Computed values

1. GeSiN2O (No. 7), P_{N} defect (site 1 of 4), 1 in 16: DSH calculated widest gap near the Fermi level 4.381 eV, calculated gap between filled and empty levels 4.381 eV